Compound, Space group, Theory, NN Au–Al separation [Å], NN Au–Hf separation [Å]
AlAu₂Hf, "P6₃/mmc, No. 194", DFT (r2SCAN), 2.66, 2.90